First-principles data

* O1 Ra3 Sn1(2 1 1) surface (Pm-3m): r2SCAN+rVV10 surface energy γ 0.59 J/m²
* Ca6BiSbN2 (Fm-3m): r2SCAN+rVV10 magnetic moment per atom 0.00 μB per atom
* Ag1 Al4 Sb3 Te2 (I-4m2): r2SCAN+rVV10 magnetic moment per atom 0.00 μB per atom
* Be1 Li1 (Fd-3m): r²SCAN intrinsic resistivity at 300 K 7.9 uOhm cm
* Ni2 P2 Rb1 (C2/m): r²SCAN modulus of elasticity in shear 26 GPa, tensile modulus 66 GPa
* pyrochlore Nd2Sn2O7: r²SCAN (remark: 4f levels left out) calculated band gap 3.54 eV [experimental value: band gap 3.5 eV (pyrochlore)]
* Cl4 S1 Se1 Sn1 Zn2 (Pmm2): r2SCAN+rVV10 magnetic moment per atom 0.00 μB per atom
* Pb4Ru4O13 (F-43m): r²SCAN site magnetic moment (max.) 1.06 Bohr magnetons, magnetisation μ0M 0.00 T, absolute spin polarisation at the Fermi level 0.00 %, energy of the lowest non-ferromagnetic order relative to the ferromagnetic state -131 meV per magnetic atom
* K2HgSiO4 (I-4): r²SCAN mass density 4.84 g/cc, crystal binding energy relative to isolated atoms 4.24 eV/atom
* Ge1 Si3 Ti1 V1 (P3112): r²SCAN magnetic moment per atom 0.00 μB per atom
* O1 Sc2 Se2 (C2/m): r2SCAN+rVV10 volume per atom 18.7 Å^3/atom
* ordered In0.4Al0.6Sb (Cmc21): r²SCAN ε∞ (r2SCAN) 11.20
* Rb4Sr3Bi(CO3)4SF3 (Pmm2): HSE06 with spin-orbit coupling offset of the smallest direct gap above the band gap from the HSE06 hybrid functional with spin-orbit interaction 0.02 eV
* Ca1 Mg1 Si1 (Pnma): Meep, on r2SCAN with the gap of HSE06 365 nm extinction ratio as a wire-grid polarizer 34.0 dB, WGP transmittance at 365 nm 67 %
* Ag4 Mn3 O8 (P41212): r2SCAN+U modulus of elasticity in shear 43 GPa, tensile modulus 116 GPa
* CsTlNi2Cr3O12 (P213), temperature: 300: r2SCAN+U four-phonon contribution to the total scattering rate of heat-carrying phonons at 300 K (BTE, r2SCAN+U) 29.4 %, r2SCAN+U BTE phonon MFP at 50% thermal conductivity accumulation at 300 K 0.7 nm
* Ca1 Fe1 H3 (Pm-3m): r²SCAN mass density 3.85 g/cc, decomposition energy ΔEd (compound minus competing phases) 192 meV atom⁻¹, crystal binding energy relative to isolated atoms 3.10 eV/atom, density of states at the Fermi energy 0.13 per eV per atom
* K1 La1 Pb4 Se6(1 0 0) surface (I41/amd): r2SCAN+rVV10 surface energy γ 0.34 J/m²
* ordered Ga0.2Al0.8N (I-4m2), temperature: 300, grain: 20: Boltzmann equation in r2SCAN directionally averaged lattice thermal conductivity κL at 300 K from the r2SCAN phonon BTE 123.19 W/(m·K), lowest directional κL at 300 K (r2SCAN, phonon BTE) 63.61 W/(m·K), ratio of maximum to minimum directional lattice thermal conductivity at 300 K from the Boltzmann transport equation with the r2SCAN functional 2.40, mean relative phonon linewidth at 300 K (BTE, r2SCAN) 0.20 %, wave-like tunneling fraction of the lattice thermal conductivity at 300 K from the Boltzmann transport equation with r2SCAN 0.00 %, average lattice thermal conductivity at 300 K for a grain size of 20 nm (r2SCAN) 19.9 W/(m·K)
* NaSc2Te4 (P2/m), (001) surface: r²SCAN E_vac − EF 3.89 eV
* Ba1 Cu2 K1 Sb2 (P4mm): r2SCAN+rVV10 mass density 5.60 g/cc, decomposition energy ΔEd (compound minus competing phases) 116 meV atom⁻¹, crystal binding energy relative to isolated atoms 3.33 eV/atom, density of states at the Fermi energy 0.50 per eV per atom
* Rb2SnBr2F2 (Pnma), (401) surface: r2SCAN+rVV10 surface energy γ 0.22 J/m²
* Ag8 Ca1 Na3 (R3m): r²SCAN volume per atom 21.0 Å^3/atom
* ordered W0.25Mo0.75S2 (P63/mmc): r2SCAN+rVV10 phonon thermal conductivity κph in the direction where it is highest, from the Boltzmann equation with r2SCAN at 300 K 63.59 W/(m·K)
* ordered Cs2TeSe1.5S0.5 (P1): r2SCAN+rVV10 volume per atom 37.8 Å^3/atom
* Ag2Co2In(PO4)3 (C2/c): r2SCAN+U modulus of elasticity in shear 48 GPa, tensile modulus 127 GPa
* Be2 Mg1 N2 (P-3m1), temperature: 300, grain: 20, mass of: Mg, mass: 11.5: Boltzmann equation in the hybrid HSE06, with Mg's mass set to 11.5 direction-averaged κL (20 nm grains, 300 K, HSE06 phonon BTE, one element's mass modified) 22.53 W/(m·K)
* Ge2 Mn2 Na1 (I4/mmm): r²SCAN mass density 4.90 g/cc, decomposition energy ΔEd (compound minus competing phases) 23 meV atom⁻¹, crystal binding energy relative to isolated atoms 3.23 eV/atom, density of states at the Fermi energy 0.43 per eV per atom
* Fe1 O1 (Ama2), gap: HSE06, wavelength: 633, thickness: 200: r2SCAN+U with independent particles and HSE06's gap, where absorption reaches 1 per μm (remark: 1.60 eV above the gap) absorption onset (α = 1 μm⁻¹) 2.94 eV
* Ca6 Pd1 Si2 (P-62m): r2SCAN+rVV10 formation energy -0.44 eV/atom
* Cu1 La1 Si2 (Cmcm): r²SCAN formation energy -0.65 eV/atom
* Sc4HfN5 (Immm): r²SCAN modulus of elasticity in shear 179 GPa, tensile modulus 424 GPa